According to r²SCAN+SOC, ScSeS (space group P-1) (remark: doubtful) has an electron effective mass m* of 0.57 m0.
At the AK13 level, Ti2HfSiO8 (space group P2) shows a calculated largest gap near EF of 2.889 eV and a calculated energy of the lowest unoccupied state relative to the highest occupied state of 2.889 eV.
At the DFT (r2SCAN) level, the neutral V(Ga) defect (next to 2 Ga) in Ga3La3Ge (space group Imm2) (35-atom cell, chemical potentials of the pure elements) shows a ΔEf of 2.42 eV.
According to DFT-PBEsol, the neutral V(Ni) defect (site 3 of 3) in Ni7Fe (space group P4/mmm) (Fe-rich limit, 32-atom supercell) has a ΔEf of 1.45 eV.
According to rev-vdW-DF2, the (110) surface of HfTa3WC5 (space group I4mm) (6.7 Å film) (remark: doubtful: it includes the strain energy of another functional's geometry) has a surface formation energy of 1.89 J m-2.
According to DFT (r2SCAN), gamma-MnO2 (space group C2/m) (remark: not the ground state) has a net spin moment of 1.00 Bohr magnetons per atom.
According to hybrid DFT (HSE06), a (1 1 1) slab of GaPu3 (space group Pm-3m) (5.1-Å-thick slab) (remark: not the ground state) has a calculated bandgap energy of 0.00 eV.
According to optB86b-vdW, the Au(Co) defect in Al3Pd2Co (space group P4/mmm) (substitution level 1/4) has a density of states N(E) averaged over approximately EF ± 0.4 eV of 0.423 states/eV per atom, a spin polarization near EF of -11.11 % and a maximum local spin moment of 0.595 μB.
At the hybrid DFT (HSE06) level, a neutral Zn vacancy (site 5 of 6) in Zn6S4SeTe (space group Cm) (36-atom cell, from the pure elements) (remark: doubtful: it includes the strain energy of another functional's geometry) shows a ΔEf of 4.39 eV.
At the optPBE-vdW level, P substituting for N in H4MnAs3NS6 (space group R3) (1 in 4) (remark: doubtful: it includes the strain energy of another functional's geometry) shows a ΔE_sub of 2.25 eV.
According to DFT (r2SCAN), a neutral W vacancy (site 1 of 2) in TiW3N4 (space group Imm2) (32-atom cell, from the pure elements) has a ΔEf of -0.98 eV.
According to PET-OMat-S (machine-learned potential), a (11-20) slab of K6AsBi (space group P-6m2) (11.9-Å-thick slab) has a surface formation energy of 0.17 J m-2.
According to DFT-PBEsol, the neutral V(S) defect in ordered Hf2Se0.5S0.5 (space group P-6m2) (24-atom cell, chemical potentials of the pure elements) has a ΔEf of 4.40 eV.
According to DFT (r2SCAN), the neutral H(i) defect in CoIrSc2 (space group P4/mmm) (calculated in a cell of 32 atoms) has a largest displacement magnitude among host-lattice atoms of 0.083 Å.
At the TM level, the Fe(Al) defect in chalcopyrite AlCuS2 (substitution level 1/8) shows a total spin magnetic moment of the cell of 5 μB and a maximum local spin moment of 3.464 μB.
According to hybrid DFT (HSE06), PdNbGe (space group Pnma) has a calculated bandgap energy of 0.00 eV.